Relaxed structures from a DFT study of Cl at the Σ11 (113)[1-10] symmetric tilt grain boundary in fcc Ag

They can include metastable forms and reference structures, such as a clean host or a free molecule. Learned potentials proposed many of the starting structures, and made any amorphous part.

A periodic cell (Ag107Cl), relaxed in r2SCAN:
108
Lattice="12.3151 0 0 0 12.3151 0 0 0 12.3151" pbc="T T T"
Ag 0.001 0.001 0.002
Ag 4.103 -0.001 -0.001
Ag 2.052 2.052 -0.001
Ag 6.116 2.095 0.001
Ag 10.305 2.097 0
Ag 0.015 4.119 -0.001
Ag 4.091 4.119 0.001
Ag 8.208 4.111 0
Ag 2.052 6.158 0
Ag 6.155 6.16 0
Ag 10.263 6.155 0
Ag 0.013 8.194 -0.001
Ag 4.089 8.195 0
Ag 8.212 8.204 0
Ag 6.114 10.22 0
Ag 10.306 10.219 -0.001
Ag 2.052 10.261 0.001
Cl 8.212 12.314 0.002
Ag 2.052 0 2.055
Ag 6.114 0.003 2.096
Ag 10.304 0.003 2.096
Ag 0.004 2.053 2.055
Ag 4.1 2.054 2.057
Ag 8.208 2.098 2.098
Ag 2.052 4.106 2.057
Ag 6.155 4.111 2.056
Ag 10.266 4.108 2.055
Ag 0 6.157 2.057
Ag 4.105 6.157 2.058
Ag 8.209 6.158 2.055
Ag 2.052 8.21 2.058
Ag 6.157 8.206 2.055
Ag 10.264 8.205 2.056
Ag 8.21 10.219 2.096
Ag 0.004 10.261 2.056
Ag 4.102 10.261 2.057
Ag 0.015 0 4.12
Ag 4.091 0 4.121
Ag 8.209 0.002 4.106
Ag 2.051 2.056 4.107
Ag 6.154 2.055 4.112
Ag 10.266 2.054 4.11
Ag 0.001 4.104 4.107
Ag 4.104 4.106 4.108
Ag 8.211 4.12 4.121
Ag 2.051 6.157 4.108
Ag 6.155 6.157 4.106
Ag 10.265 6.157 4.105
Ag -0.001 8.208 4.106
Ag 4.104 8.209 4.106
Ag 8.21 8.196 4.121
Ag 2.053 10.259 4.105
Ag 6.155 10.261 4.11
Ag 10.264 10.261 4.111
Ag 2.052 0 6.158
Ag 10.265 0.001 6.157
Ag 0 2.055 6.158
Ag 4.104 2.055 6.158
Ag 8.21 2.051 6.159
Ag 2.052 4.107 6.158
Ag 6.153 4.106 6.159
Ag 10.266 4.106 6.158
Ag 0.001 6.155 6.158
Ag 4.104 6.159 6.158
Ag 8.21 6.158 6.157
Ag 2.051 8.208 6.157
Ag 6.152 8.209 6.157
Ag 10.267 8.207 6.157
Ag 0.001 10.259 6.158
Ag 4.104 10.258 6.157
Ag 8.209 10.263 6.157
Ag 6.155 12.313 6.159
Ag 0.013 -0.001 8.195
Ag 4.09 -0.001 8.196
Ag 2.052 2.056 8.21
Ag 6.155 2.054 8.206
Ag 10.264 2.054 8.207
Ag -0.001 4.105 8.208
Ag 4.104 4.107 8.209
Ag 8.209 4.12 8.196
Ag 2.052 6.157 8.208
Ag 6.154 6.158 8.211
Ag 10.265 6.158 8.21
Ag 0.002 8.208 8.208
Ag 4.104 8.21 8.208
Ag 8.208 8.196 8.195
Ag 2.054 10.259 8.209
Ag 6.154 10.261 8.206
Ag 10.266 10.26 8.204
Ag 8.212 12.313 8.21
Ag 8.208 2.094 10.22
Ag 8.209 10.218 10.218
Ag 6.115 12.313 10.22
Ag 10.305 12.314 10.218
Ag 2.051 0 10.261
Ag 0.002 2.053 10.258
Ag 4.102 2.053 10.259
Ag 2.051 4.105 10.258
Ag 6.155 4.11 10.259
Ag 10.261 4.11 10.259
Ag 0 6.157 10.258
Ag 4.104 6.158 10.258
Ag 8.209 6.158 10.26
Ag 2.052 8.209 10.259
Ag 6.154 8.207 10.26
Ag 10.264 8.204 10.258
Ag 0.003 10.261 10.258
Ag 4.1 10.262 10.26

A periodic cell (Ag108Cl), relaxed in r2SCAN:
109
Lattice="12.3151 0 0 0 12.3151 0 0 0 12.3151" pbc="T T T"
Ag 2.484 2.04 0.004
Ag 6.152 2.043 0.001
Ag 9.803 2.05 0
Ag 4.167 4.177 0.001
Ag 8.128 4.185 -0.001
Ag 12.306 4.54 0.009
Ag 2.126 6.222 0.001
Ag 6.147 6.189 0.001
Ag 10.175 6.227 0.001
Ag 4.136 8.199 0.001
Ag 8.164 8.201 0
Ag 12.308 8.202 0.001
Ag 2.13 10.172 0
Ag 6.151 10.212 0
Ag 10.173 10.178 0
Ag 4.169 12.222 0.002
Ag 8.132 12.221 0
Ag 4.17 2.044 2.136
Ag 8.131 2.042 2.141
Ag 2.06 4.109 2.07
Ag 6.151 4.115 2.075
Ag 10.24 4.111 2.071
Ag 4.113 6.163 2.078
Ag 8.189 6.165 2.08
Ag 12.307 6.224 2.138
Ag 2.064 8.197 2.075
Ag 6.15 8.201 2.071
Ag 10.238 8.203 2.074
Ag 4.111 10.236 2.08
Ag 8.189 10.239 2.079
Ag 12.31 10.178 2.136
Ag 2.058 12.291 2.067
Ag 6.151 12.287 2.074
Ag 10.245 12.296 2.069
Ag 12.31 2.051 2.499
Ag 6.148 2.042 4.145
Ag 4.113 4.12 4.121
Ag 8.188 4.12 4.123
Ag 2.071 6.163 4.122
Ag 6.15 6.16 4.119
Ag 10.231 6.165 4.123
Ag 4.11 8.199 4.119
Ag 8.191 8.202 4.12
Ag 12.307 8.201 4.144
Ag 2.068 10.237 4.121
Ag 6.15 10.242 4.118
Ag 10.233 10.237 4.121
Ag 4.111 12.281 4.12
Ag 8.19 12.282 4.121
Ag 2.13 2.047 4.177
Ag 10.174 2.044 4.178
Ag 12.308 4.183 4.18
Ag 12.306 12.223 4.175
Ag 4.137 2.043 6.158
Ag 8.163 2.043 6.157
Ag 12.308 2.043 6.159
Ag 2.066 4.115 6.158
Ag 6.149 4.115 6.158
Ag 10.235 4.114 6.161
Ag 4.109 6.159 6.16
Ag 8.191 6.16 6.16
Ag 12.307 6.191 6.158
Ag 2.062 8.199 6.157
Ag 6.15 8.2 6.158
Ag 10.238 8.202 6.159
Ag 4.109 10.241 6.157
Ag 8.191 10.242 6.157
Ag 12.308 10.21 6.157
Ag 2.065 12.286 6.155
Ag 6.15 12.286 6.158
Ag 10.235 12.287 6.158
Ag 2.13 2.042 8.136
Ag 10.17 2.039 8.139
Ag 12.309 4.182 8.139
Ag 12.307 12.218 8.136
Ag 6.149 2.044 8.172
Ag 4.11 4.119 8.196
Ag 8.189 4.12 8.196
Ag 2.067 6.164 8.196
Ag 6.15 6.16 8.199
Ag 10.232 6.165 8.196
Ag 4.109 8.199 8.197
Ag 8.19 8.202 8.197
Ag 12.308 8.199 8.173
Ag 2.069 10.237 8.194
Ag 6.15 10.241 8.198
Ag 10.229 10.238 8.195
Ag 4.112 12.281 8.194
Ag 8.187 12.282 8.195
Ag 12.31 2.04 9.811
Ag 4.167 2.044 10.181
Ag 8.129 2.042 10.178
Ag 2.055 4.106 10.247
Ag 6.149 4.114 10.242
Ag 10.243 4.109 10.249
Ag 4.111 6.162 10.238
Ag 8.19 6.165 10.236
Ag 12.305 6.221 10.184
Ag 2.062 8.198 10.242
Ag 6.15 8.2 10.245
Ag 10.236 8.203 10.242
Ag 4.112 10.236 10.236
Ag 8.187 10.238 10.238
Ag 12.308 10.176 10.177
Ag 2.059 12.291 10.246
Ag 6.148 12.287 10.242
Ag 10.241 12.293 10.247
Cl 12.299 2.037 12.311
Ag 0 11.852 12.311

A periodic cell (Ag109Cl), relaxed in r2SCAN with the first 15 atoms held:
110
Lattice="7.2568 4.8136 0 -7.2568 4.8136 0 0 0 27.5464" pbc="T T T"
Ag -2.177 2.419 0
Ag 0.725 2.419 0
Ag 3.628 2.42 0
Ag -0.726 7.233 0
Ag 2.177 7.233 0
Ag -5.08 5.034 1.37
Ag -2.177 5.034 1.37
Ag 0.726 5.034 1.37
Ag 3.628 5.034 1.37
Ag 6.531 5.034 1.37
Ag -5.08 5.034 26.176
Ag -2.177 5.034 26.176
Ag 0.726 5.034 26.176
Ag 3.628 5.034 26.176
Ag 6.531 5.034 26.176
Ag -3.629 2.837 2.516
Ag -0.726 2.837 2.516
Ag 2.178 2.836 2.518
Ag -2.178 7.649 2.517
Ag 0.724 7.65 2.518
Ag 0.727 0.657 3.811
Ag -3.628 5.474 3.814
Ag -0.727 5.474 3.814
Ag 2.175 5.471 3.811
Ag 5.079 5.471 3.808
Ag -2.178 3.278 5.008
Ag 0.724 3.279 5.004
Ag 3.631 3.28 5.009
Ag -0.731 8.093 5.01
Ag 2.177 8.092 5.004
Ag -0.727 1.103 6.262
Ag -5.081 5.915 6.27
Ag -2.178 5.916 6.273
Ag 0.724 5.915 6.27
Ag 3.627 5.916 6.262
Ag -3.629 3.728 7.477
Ag -0.729 3.728 7.477
Ag 2.17 3.718 7.465
Ag 5.078 3.729 7.486
Ag 0.73 8.532 7.465
Ag -2.179 1.537 8.738
Ag 0.72 1.536 8.738
Ag 2.179 6.349 8.738
Ag -3.629 6.355 8.748
Ag -0.729 6.356 8.749
Ag -2.179 4.143 9.94
Ag 3.607 4.149 9.923
Ag -5.089 4.161 9.935
Ag 0.731 4.161 9.935
Ag -0.709 8.963 9.923
Ag -0.691 2.009 11.216
Ag -2.18 6.768 11.235
Ag 3.589 6.822 11.217
Ag 2.188 1.974 11.25
Ag 0.71 6.788 11.25
Ag -6.466 4.579 12.399
Ag -3.615 4.582 12.403
Ag -0.745 4.582 12.403
Ag 2.107 4.578 12.4
Cl 5.077 4.713 12.528
Ag 0.729 2.38 13.786
Ag -2.179 2.492 13.818
Ag -3.662 7.1 13.812
Ag -0.697 7.1 13.812
Ag 2.17 7.193 13.786
Ag 5.078 4.538 15.191
Ag -6.532 4.564 15.161
Ag -3.641 4.558 15.176
Ag -0.717 4.558 15.176
Ag 2.174 4.564 15.161
Ag -0.728 1.948 16.311
Ag 2.172 1.955 16.323
Ag -2.179 6.752 16.315
Ag 0.727 6.769 16.323
Ag 3.626 6.761 16.311
Ag -5.079 4.138 17.62
Ag -2.179 4.135 17.619
Ag 0.721 4.138 17.62
Ag 3.627 4.136 17.601
Ag -0.728 8.95 17.601
Ag -2.179 1.521 18.809
Ag 0.721 1.521 18.809
Ag -3.63 6.334 18.809
Ag -0.727 6.334 18.809
Ag 2.178 6.335 18.809
Ag -3.629 3.703 20.073
Ag -0.728 3.703 20.073
Ag 2.18 3.706 20.063
Ag 5.078 3.703 20.065
Ag 0.72 8.52 20.064
Ag -0.728 1.081 21.278
Ag -5.08 5.896 21.279
Ag -2.178 5.897 21.277
Ag 0.724 5.896 21.279
Ag 3.628 5.895 21.278
Ag -2.178 3.266 22.543
Ag 0.727 3.265 22.538
Ag 3.629 3.265 22.54
Ag -0.728 8.079 22.54
Ag 2.174 8.079 22.539
Ag 0.725 0.649 23.735
Ag -3.629 5.463 23.736
Ag -0.726 5.463 23.736
Ag 2.177 5.463 23.735
Ag 5.079 5.464 23.736
Ag -3.629 2.831 25.028
Ag -0.726 2.831 25.028
Ag 2.178 2.832 25.029
Ag -2.177 7.647 25.031
Ag 0.724 7.646 25.029

A periodic cell (Ag109Cl), relaxed in r2SCAN with the first 15 atoms held:
110
Lattice="7.2568 4.8136 0 -7.2568 4.8136 0 0 0 27.5464" pbc="T T T"
Ag -2.177 2.419 0
Ag 0.725 2.419 0
Ag 3.628 2.42 0
Ag -0.726 7.233 0
Ag 2.177 7.233 0
Ag -5.08 5.034 1.37
Ag -2.177 5.034 1.37
Ag 0.726 5.034 1.37
Ag 3.628 5.034 1.37
Ag 6.531 5.034 1.37
Ag -5.08 5.034 26.176
Ag -2.177 5.034 26.176
Ag 0.726 5.034 26.176
Ag 3.628 5.034 26.176
Ag 6.531 5.034 26.176
Ag -3.629 2.836 2.518
Ag -0.728 2.835 2.517
Ag 2.176 2.836 2.516
Ag -2.177 7.65 2.516
Ag 0.727 7.649 2.517
Ag 0.725 0.655 3.809
Ag -3.629 5.469 3.809
Ag -0.727 5.469 3.809
Ag 2.177 5.469 3.809
Ag 5.079 5.469 3.809
Ag -2.179 3.276 5.008
Ag 0.724 3.275 5.005
Ag 3.627 3.274 5.002
Ag -0.726 8.089 5.005
Ag 2.177 8.09 5.008
Ag -0.729 1.095 6.263
Ag -5.079 5.909 6.266
Ag -2.18 5.909 6.266
Ag 0.726 5.909 6.263
Ag 3.627 5.906 6.269
Ag -3.63 3.719 7.477
Ag -0.726 3.72 7.477
Ag 2.178 3.72 7.475
Ag 5.076 3.719 7.474
Ag 0.723 8.533 7.476
Ag -2.182 1.538 8.736
Ag 0.713 1.532 8.722
Ag -3.63 6.348 8.733
Ag -0.717 6.346 8.722
Ag 2.178 6.351 8.736
Ag -5.086 4.147 9.939
Ag -2.175 4.148 9.939
Ag 0.729 4.156 9.938
Ag -0.732 8.969 9.936
Ag 3.627 4.148 9.95
Ag -0.718 1.978 11.234
Ag 2.146 1.961 11.176
Ag -2.151 6.775 11.176
Ag 0.713 6.791 11.235
Ag 3.626 6.756 11.228
Ag -3.631 4.505 12.366
Ag -6.537 4.582 12.398
Ag -0.725 4.582 12.399
Ag 2.153 4.609 12.388
Ag 5.101 4.609 12.387
Ag -2.192 2.37 13.776
Ag 0.665 2.392 13.776
Cl -3.633 7.013 13.769
Ag -0.672 7.205 13.778
Ag 2.186 7.184 13.777
Ag -3.631 4.509 15.186
Ag -6.537 4.581 15.153
Ag -0.726 4.581 15.153
Ag 2.147 4.611 15.165
Ag 5.102 4.611 15.164
Ag -0.719 1.98 16.317
Ag 0.712 6.794 16.318
Ag 3.625 6.759 16.323
Ag 2.147 1.963 16.373
Ag -2.153 6.777 16.373
Ag 3.626 4.15 17.6
Ag -5.085 4.15 17.611
Ag -2.177 4.151 17.611
Ag 0.729 4.157 17.614
Ag -0.735 8.971 17.614
Ag -2.181 1.54 18.813
Ag 0.713 1.533 18.828
Ag -3.631 6.349 18.815
Ag -0.718 6.347 18.828
Ag 2.176 6.353 18.813
Ag -3.631 3.72 20.073
Ag -0.727 3.721 20.073
Ag 2.177 3.721 20.076
Ag 5.075 3.721 20.076
Ag 0.722 8.535 20.072
Ag -0.73 1.096 21.285
Ag -5.08 5.909 21.282
Ag -2.181 5.91 21.282
Ag 0.727 5.91 21.285
Ag 3.627 5.908 21.278
Ag -2.179 3.276 22.541
Ag 0.724 3.275 22.544
Ag 3.627 3.276 22.546
Ag -0.727 8.088 22.544
Ag 2.176 8.09 22.541
Ag 0.726 0.655 23.737
Ag -3.629 5.47 23.738
Ag -0.728 5.468 23.737
Ag 2.178 5.47 23.737
Ag 5.077 5.47 23.737
Ag -3.629 2.836 25.029
Ag -0.727 2.835 25.029
Ag 2.177 2.836 25.032
Ag 0.726 7.649 25.029
Ag -2.178 7.65 25.032

A periodic cell (Ag109Cl), relaxed in r2SCAN with the first 15 atoms held:
110
Lattice="7.2568 4.8136 0 -7.2568 4.8136 0 0 0 27.5464" pbc="T T T"
Ag -2.177 2.419 0
Ag 0.725 2.419 0
Ag 3.628 2.42 0
Ag -0.726 7.233 0
Ag 2.177 7.233 0
Ag -5.08 5.034 1.37
Ag -2.177 5.034 1.37
Ag 0.726 5.034 1.37
Ag 3.628 5.034 1.37
Ag 6.531 5.034 1.37
Ag -5.08 5.034 26.176
Ag -2.177 5.034 26.176
Ag 0.726 5.034 26.176
Ag 3.628 5.034 26.176
Ag 6.531 5.034 26.176
Ag -3.629 2.839 2.52
Ag -0.728 2.839 2.52
Ag 2.174 2.837 2.516
Ag -2.179 7.649 2.513
Ag 0.726 7.65 2.516
Ag 0.721 0.659 3.805
Ag -3.628 5.473 3.81
Ag -0.731 5.473 3.81
Ag 2.177 5.473 3.805
Ag 5.077 5.471 3.812
Ag -2.18 3.281 5.007
Ag 0.723 3.281 5.006
Ag 3.627 3.281 4.998
Ag -0.73 8.094 4.998
Ag 2.173 8.095 5.006
Ag -5.092 5.908 6.248
Ag 0.73 5.908 6.247
Ag -0.731 1.103 6.263
Ag -2.181 5.913 6.265
Ag 3.626 5.917 6.263
Ag -3.637 3.722 7.479
Ag -0.727 3.722 7.479
Ag 2.181 3.721 7.473
Ag 5.075 3.715 7.477
Ag 0.712 8.534 7.473
Ag -2.183 1.516 8.729
Ag 0.735 1.548 8.735
Ag -3.651 6.344 8.709
Ag -0.715 6.344 8.709
Ag 2.156 6.361 8.734
Ag -2.184 4.102 9.921
Ag 3.604 4.183 9.931
Ag -0.714 8.997 9.93
Ag -5.087 4.159 9.951
Ag 0.72 4.159 9.951
Ag -0.743 1.964 11.24
Ag 3.631 6.778 11.24
Ag 2.119 1.972 11.251
Ag 0.769 6.786 11.25
Cl -2.185 6.739 11.419
Ag -3.681 4.519 12.427
Ag -0.688 4.519 12.427
Ag -6.551 4.584 12.416
Ag 2.181 4.584 12.416
Ag 5.072 4.645 12.427
Ag -2.185 2.408 13.802
Ag 0.716 2.38 13.799
Ag 2.17 7.194 13.799
Ag 3.57 2.418 13.882
Ag -0.685 7.232 13.882
Ag -6.536 4.605 15.168
Ag -3.632 4.6 15.171
Ag -0.739 4.6 15.171
Ag 2.166 4.605 15.168
Ag 5.072 4.603 15.166
Ag -0.736 1.987 16.326
Ag 2.159 1.98 16.343
Ag -2.185 6.796 16.334
Ag 0.728 6.793 16.342
Ag 3.623 6.801 16.326
Ag -5.088 4.167 17.616
Ag -2.184 4.17 17.621
Ag 0.719 4.167 17.616
Ag 3.621 4.167 17.617
Ag -0.733 8.981 17.617
Ag -2.184 1.546 18.807
Ag 0.716 1.548 18.814
Ag -3.636 6.361 18.817
Ag -0.731 6.361 18.817
Ag 2.173 6.361 18.814
Ag -3.634 3.726 20.073
Ag -0.732 3.726 20.073
Ag 2.171 3.728 20.075
Ag 5.074 3.728 20.071
Ag 0.719 8.541 20.075
Ag -0.732 1.102 21.281
Ag -5.084 5.914 21.283
Ag -2.182 5.916 21.282
Ag 0.72 5.914 21.283
Ag 3.625 5.916 21.281
Ag -2.181 3.282 22.544
Ag 0.721 3.279 22.543
Ag 3.626 3.28 22.543
Ag -0.731 8.094 22.543
Ag 2.173 8.093 22.543
Ag 0.722 0.659 23.738
Ag -3.631 5.473 23.738
Ag -0.729 5.474 23.738
Ag 2.175 5.472 23.738
Ag 5.077 5.471 23.737
Ag -3.631 2.839 25.029
Ag -0.727 2.839 25.029
Ag 2.178 2.837 25.028
Ag -2.179 7.651 25.031
Ag 0.721 7.651 25.028

A periodic cell (Ag109Cl), relaxed in r2SCAN with the first 15 atoms held:
110
Lattice="7.2568 4.8136 0 -7.2568 4.8136 0 0 0 27.5464" pbc="T T T"
Ag -2.177 2.419 0
Ag 0.725 2.419 0
Ag 3.628 2.42 0
Ag -0.726 7.233 0
Ag 2.177 7.233 0
Ag -5.08 5.034 1.37
Ag -2.177 5.034 1.37
Ag 0.726 5.034 1.37
Ag 3.628 5.034 1.37
Ag 6.531 5.034 1.37
Ag -5.08 5.034 26.176
Ag -2.177 5.034 26.176
Ag 0.726 5.034 26.176
Ag 3.628 5.034 26.176
Ag 6.531 5.034 26.176
Ag -3.629 2.838 2.513
Ag -0.727 2.837 2.519
Ag 2.174 2.837 2.513
Ag -2.177 7.652 2.515
Ag 0.721 7.651 2.516
Ag 0.722 0.663 3.806
Ag -3.631 5.475 3.808
Ag -0.729 5.474 3.809
Ag 2.173 5.476 3.809
Ag 5.077 5.477 3.806
Ag -2.18 3.284 5.003
Ag 0.719 3.284 5.004
Ag 3.613 3.276 4.985
Ag -0.731 8.096 5.002
Ag 2.182 8.09 4.986
Ag -0.732 1.099 6.267
Ag -5.089 5.915 6.266
Ag -2.184 5.911 6.268
Ag 0.72 5.91 6.269
Ag 3.626 5.915 6.266
Ag 5.039 3.711 7.434
Ag 0.751 8.524 7.431
Ag -3.642 3.728 7.48
Ag -0.734 3.707 7.479
Ag 2.176 3.729 7.48
Ag -2.211 1.577 8.737
Ag 0.74 1.58 8.735
Ag -0.735 6.296 8.729
Ag -3.634 6.35 8.759
Ag 2.164 6.349 8.759
Cl -0.726 8.946 9.944
Ag -5.038 4.15 9.962
Ag 3.57 4.15 9.963
Ag -2.175 4.153 9.973
Ag 0.703 4.154 9.974
Ag -0.738 2.02 11.307
Ag 2.161 1.961 11.263
Ag -2.22 6.74 11.302
Ag 0.744 6.739 11.304
Ag 3.621 6.773 11.264
Ag -3.653 4.559 12.435
Ag -0.738 4.6 12.448
Ag 2.178 4.559 12.435
Ag -6.513 4.588 12.466
Ag 5.04 4.585 12.462
Ag -2.19 2.37 13.804
Ag 0.715 2.371 13.804
Ag -3.634 7.184 13.81
Ag -0.737 7.199 13.803
Ag 2.159 7.184 13.81
Ag -6.548 4.573 15.186
Ag -3.633 4.57 15.178
Ag -0.736 4.569 15.182
Ag 2.161 4.57 15.178
Ag 5.076 4.573 15.184
Ag -0.736 1.963 16.332
Ag 2.17 1.958 16.321
Ag -2.185 6.772 16.33
Ag 0.714 6.772 16.33
Ag 3.615 6.772 16.321
Ag -5.09 4.142 17.614
Ag -2.188 4.142 17.619
Ag 0.717 4.141 17.619
Ag 3.62 4.143 17.614
Ag -0.735 8.956 17.622
Ag -2.187 1.527 18.811
Ag 0.719 1.527 18.811
Ag -3.636 6.338 18.814
Ag -0.734 6.337 18.815
Ag 2.169 6.338 18.814
Ag -3.638 3.709 20.074
Ag -0.733 3.708 20.075
Ag 2.172 3.709 20.073
Ag 5.074 3.707 20.074
Ag 0.718 8.521 20.075
Ag -0.732 1.087 21.28
Ag -5.088 5.899 21.282
Ag -2.183 5.9 21.284
Ag 0.721 5.9 21.284
Ag 3.624 5.898 21.283
Ag -2.182 3.267 22.542
Ag 0.722 3.267 22.543
Ag 3.625 3.269 22.545
Ag -0.731 8.082 22.546
Ag 2.171 8.082 22.545
Ag 0.721 0.65 23.738
Ag -3.632 5.466 23.737
Ag -0.729 5.466 23.738
Ag 2.174 5.466 23.737
Ag 5.079 5.465 23.738
Ag -3.63 2.833 25.032
Ag -0.728 2.832 25.029
Ag 2.174 2.832 25.032
Ag -2.179 7.646 25.032
Ag 0.724 7.646 25.031

A periodic cell (Ag110Cl), relaxed in r2SCAN with the first 15 atoms held:
111
Lattice="7.2568 4.8136 0 -7.2568 4.8136 0 0 0 27.5464" pbc="T T T"
Ag -2.177 2.419 0
Ag 0.725 2.419 0
Ag 3.628 2.42 0
Ag -0.726 7.233 0
Ag 2.177 7.233 0
Ag -5.08 5.034 1.37
Ag -2.177 5.034 1.37
Ag 0.726 5.034 1.37
Ag 3.628 5.034 1.37
Ag 6.531 5.034 1.37
Ag -5.08 5.034 26.176
Ag -2.177 5.034 26.176
Ag 0.726 5.034 26.176
Ag 3.628 5.034 26.176
Ag 6.531 5.034 26.176
Ag -3.629 2.839 2.499
Ag -0.727 2.839 2.498
Ag 2.176 2.84 2.5
Ag -2.177 7.654 2.5
Ag 0.726 7.653 2.498
Ag 0.723 0.668 3.791
Ag -3.629 5.482 3.784
Ag -0.724 5.481 3.791
Ag 2.177 5.48 3.793
Ag 5.078 5.48 3.793
Ag -2.178 3.291 4.969
Ag 0.722 3.291 4.969
Ag 3.627 3.29 4.973
Ag -0.725 8.104 4.969
Ag 2.176 8.104 4.969
Ag -0.728 1.115 6.232
Ag -5.081 5.931 6.222
Ag -2.179 5.931 6.222
Ag 0.725 5.929 6.232
Ag 3.627 5.935 6.234
Ag -3.63 3.743 7.424
Ag -0.736 3.744 7.42
Ag 2.178 3.748 7.42
Ag 5.075 3.748 7.42
Ag 0.732 8.558 7.42
Ag -2.169 1.571 8.688
Ag 0.732 1.577 8.676
Ag -3.631 6.377 8.666
Ag -0.736 6.391 8.676
Ag 2.164 6.385 8.688
Ag 0.691 4.201 9.829
Ag -0.696 9.015 9.829
Ag -5.078 4.191 9.884
Ag -2.184 4.191 9.884
Ag 3.626 4.191 9.878
Ag 2.197 1.977 11.141
Ag -2.203 6.791 11.141
Ag 3.626 6.841 11.096
Ag -0.725 2.05 11.193
Ag 0.719 6.864 11.192
Ag 1.986 4.477 12.218
Ag 5.265 4.477 12.218
Ag -6.521 4.716 12.341
Ag -0.742 4.716 12.341
Ag -3.631 4.613 12.353
Ag 0.793 2.385 13.771
Ag -1.951 2.744 13.752
Cl 3.625 5.66 13.807
Ag -3.632 7.114 13.781
Ag -0.799 7.199 13.771
Ag 1.944 7.557 13.752
Ag -3.631 4.594 15.189
Ag -6.511 4.706 15.201
Ag -0.751 4.706 15.201
Ag 1.972 4.451 15.338
Ag 5.279 4.451 15.338
Ag -0.725 2.043 16.341
Ag 0.72 6.857 16.341
Ag 2.199 1.958 16.412
Ag -2.204 6.772 16.411
Ag 3.626 6.829 16.466
Ag -5.078 4.179 17.663
Ag -2.184 4.179 17.663
Ag 0.684 4.192 17.722
Ag 3.626 4.176 17.671
Ag -0.689 9.006 17.722
Ag -2.166 1.561 18.859
Ag 0.731 1.568 18.871
Ag -3.631 6.367 18.885
Ag -0.735 6.382 18.871
Ag 2.161 6.374 18.859
Ag -3.63 3.735 20.124
Ag -0.738 3.738 20.13
Ag 2.177 3.739 20.127
Ag 5.076 3.739 20.127
Ag 0.734 8.552 20.13
Ag -0.729 1.108 21.316
Ag -5.081 5.924 21.325
Ag -2.179 5.924 21.325
Ag 0.726 5.922 21.316
Ag 3.627 5.928 21.313
Ag -2.179 3.286 22.578
Ag 0.723 3.285 22.578
Ag 3.627 3.285 22.576
Ag -0.726 8.098 22.579
Ag 2.176 8.1 22.578
Ag 0.723 0.665 23.756
Ag -3.629 5.478 23.762
Ag -0.725 5.478 23.756
Ag 2.179 5.477 23.754
Ag 5.076 5.477 23.754
Ag -3.629 2.838 25.047
Ag -0.729 2.835 25.048
Ag 2.176 2.838 25.047
Ag 0.728 7.649 25.048
Ag -2.177 7.652 25.047

A periodic cell (Ag110Cl), relaxed in r2SCAN with the first 15 atoms held:
111
Lattice="7.2568 4.8136 0 -7.2568 4.8136 0 0 0 27.5464" pbc="T T T"
Ag -2.177 2.419 0
Ag 0.725 2.419 0
Ag 3.628 2.42 0
Ag -0.726 7.233 0
Ag 2.177 7.233 0
Ag -5.08 5.034 1.37
Ag -2.177 5.034 1.37
Ag 0.726 5.034 1.37
Ag 3.628 5.034 1.37
Ag 6.531 5.034 1.37
Ag -5.08 5.034 26.176
Ag -2.177 5.034 26.176
Ag 0.726 5.034 26.176
Ag 3.628 5.034 26.176
Ag 6.531 5.034 26.176
Ag -3.626 2.864 2.487
Ag -0.725 2.863 2.492
Ag 2.176 2.863 2.492
Ag -2.179 7.678 2.487
Ag 0.726 7.678 2.492
Ag 0.726 0.737 3.793
Ag -3.628 5.547 3.787
Ag -0.725 5.545 3.779
Ag 2.177 5.546 3.779
Ag 5.08 5.547 3.786
Ag -5.076 3.387 4.934
Ag -2.164 3.386 4.942
Ag 3.617 3.386 4.942
Ag -0.728 8.2 4.934
Ag 0.726 3.381 4.955
Ag -0.745 1.256 6.227
Ag -5.059 6.07 6.227
Ag -2.171 6.077 6.215
Ag 0.726 6.056 6.193
Ag 3.624 6.077 6.215
Ag -3.585 3.907 7.34
Ag 5.037 3.907 7.339
Ag -0.723 3.913 7.412
Ag 2.176 3.914 7.412
Ag 0.727 8.703 7.355
Ag 0.727 1.777 8.583
Ag -0.707 6.536 8.656
Ag 2.161 6.537 8.657
Ag -2.165 1.83 8.755
Ag -3.638 6.644 8.755
Ag -4.922 4.252 9.679
Ag 6.375 4.251 9.678
Ag 0.727 4.392 9.874
Ag -2.183 4.515 9.879
Ag 3.637 4.515 9.88
Cl 0.725 0.735 11.211
Ag 0.727 7.016 11.244
Ag -2.111 7.108 11.284
Ag 3.565 7.109 11.284
Ag -0.943 2.646 11.405
Ag 2.397 2.644 11.404
Ag 0.726 4.615 12.709
Ag -2.121 4.708 12.736
Ag 3.572 4.707 12.736
Ag -4.829 4.503 12.805
Ag 6.281 4.503 12.805
Ag -2.205 2.081 13.904
Ag -0.692 6.84 13.911
Ag 2.145 6.841 13.911
Ag -3.599 6.895 13.904
Ag 0.727 2.074 13.964
Ag 0.726 9.097 15.149
Ag -3.599 4.296 15.237
Ag -0.718 4.276 15.194
Ag 2.171 4.276 15.194
Ag 5.052 4.296 15.237
Ag -0.732 1.694 16.39
Ag 2.185 1.694 16.39
Ag -2.163 6.515 16.401
Ag 0.726 6.512 16.4
Ag 3.616 6.515 16.401
Ag -5.087 3.916 17.642
Ag 0.726 3.917 17.65
Ag -0.717 8.73 17.642
Ag -2.169 3.913 17.652
Ag 3.622 3.913 17.652
Ag 0.726 1.329 18.852
Ag -3.631 6.132 18.852
Ag -0.723 6.139 18.861
Ag 2.176 6.139 18.861
Ag 5.083 6.132 18.852
Ag -3.628 3.544 20.101
Ag -0.726 3.546 20.103
Ag 2.178 3.546 20.103
Ag 5.081 3.544 20.101
Ag 0.726 8.361 20.1
Ag -0.723 0.955 21.309
Ag -5.081 5.769 21.309
Ag -2.179 5.77 21.309
Ag 0.726 5.77 21.314
Ag 3.631 5.77 21.309
Ag -2.175 3.17 22.566
Ag 0.726 3.172 22.563
Ag 3.627 3.17 22.566
Ag -0.725 7.986 22.564
Ag 2.177 7.986 22.564
Ag 0.726 0.586 23.753
Ag -3.629 5.399 23.75
Ag -0.727 5.398 23.75
Ag 2.179 5.398 23.75
Ag 5.081 5.399 23.75
Ag -3.628 2.807 25.043
Ag -0.723 2.808 25.044
Ag 2.175 2.807 25.044
Ag -2.177 7.621 25.043
Ag 0.726 7.621 25.044
